With HSE, we obtain for ScO2 (space group C2/m) (+3% uniaxial strain along [100]) (remark: without LO-TO splitting) a highest optical phonon frequency at Γ of 1029 cm^-1.
With HSE, we obtain for HfNbRuN₃ (space group P312) a density of states within about 0.4 eV of the Fermi energy of 0.379 states/eV per atom.